WMo8 (I4/mmm) | r2SCAN meta-GGA | cell volume per atom: 15.7 Å^3/atom
monoclinic ordered Ga0.75Al0.25P0.75As0.25 (Cm) | DFT (PBEsol) | cell volume per atom: 20.8 Å^3/atom
trigonal GaBaCsCl6 (P312) | DFT (PBEsol) | average electron effective mass: 0.83 m₀
tetragonal Cu2ScMg (P4/mmm) | PET-OMat-S (machine-learned potential) | arithmetic mean of the Voigt and Reuss shear moduli: 35.19 GPa | aggregate Young's modulus Y (VRH): 90.71 GPa | elastic modulus C11: 97.56 GPa | elastic modulus C12: 60.98 GPa | elastic modulus C13: 55.05 GPa | elastic modulus C33: 107.0 GPa
trigonal Sn2ZrS3Se3 (P3m1), +0.75% uniaxial strain along [11-20] | evGW0@r²SCAN | calculated E_g^dir: 2.147 eV
monoclinic ordered AgAlS1.5Te0.5 (C2) | MACE-MPA-0 (machine-learned potential) | arithmetic mean of the Voigt and Reuss shear moduli: 16.10 GPa | aggregate Young's modulus Y (VRH): 43.45 GPa | Poisson's ratio ν_H in the Hill approximation: 0.349 | polycrystalline longitudinal sound velocity: 4.035 km s⁻¹ | v_t (polycrystal): 1.942 km s⁻¹ | Θ_D (elastic): 225.4 K
rhombohedral bismuth telluride (R-3m), +3% uniaxial strain along [11-20] | r²SCAN+D3(BJ) | lowest zone-centre optic mode frequency (negative when imaginary): 37.87 cm-1
rhombohedral Ti3TaHf2N6 (R32) | r2SCAN meta-GGA | cell volume per atom: 10.4 Å^3/atom
tetragonal AuK2Cs2Cl3 (P4/mmm) | r²SCAN+SOC (remark: doubtful) | hole effective mass (harmonic mean over directions): 0.961 m₀
monoclinic VCa2O3 (C2/m) | r2SCAN meta-GGA | Θ_D (elastic): 687.0 K
orthorhombic ordered Ba0.25Ca0.75Te (Cmmm) | SevenNet-l3i5+D3(BJ) (machine-learned potential) | incompressibility: 39 GPa
hR24-tungsten triboride | PET-MAD-S 1.6 (machine-learned potential) | formation energy: -0.33 eV/atom